DFT results

Calculations on La2YCd in P4/mmm, No. 123 with SCAN+rVV10 yield a volume of 31 Å³/atom. Calculations on SrO2 in C2/c, No. 15 (biaxially strained by -0.75% in the (001) plane) with DFT-r2SCAN yield a theoretical band gap of 3.5 eV. With MACE-MPA-0 (machine-learned potential), we obtain for Cs2CaCd2Te4 in C2/m, No. 12 a lowest optical phonon at the zone centre (negative if imaginary) of 32.93 cm⁻¹. Calculations on Ag2SiS3 in Cmc21, No. 36 with DFT-PBEsol yield a static permittivity of 10.